[DFT (r2SCAN)] cobalt manganese antimonide Co2MnSb [No. 123]: calculated energy gap = 0.00 eV
[r2SCAN+rVV10] yttrium bismuth selenide YBiSe3 [No. 62], (001) surface: ionisation energy I at the semilocal level = 5.76 eV, electron affinity (semilocal DFT) = 4.46 eV